DFT results

At the r²SCAN level, Ga3Ge2O14Sr3Ta (P321) shows a conduction-band effective mass parallel to the ab plane of 0.56 m_0 and an electron effective mass along the c axis of 0.36 m_0.